First-principles data

threefold-coordinated Si atom with one dangling bond and three O neighbours, near the interface between SiO$_2$ and Si$_{0.75}$Ge$_{0.25}$(001) strained to the Si lattice, 3.6 Å into the amorphous SiO2 from interface 2, total charge 0, reaction: Si• + H2O → Si-OH + H; RPBE (remark: one path at one site in one model; the bonds that change differ from those named; the released atom ends up bonded, not free; more than one step, with one saddle converged; not checked against measurements); apparent reaction barrier measured from the isolated neutral dangling bond and gaseous H$_2$O 0.57 eV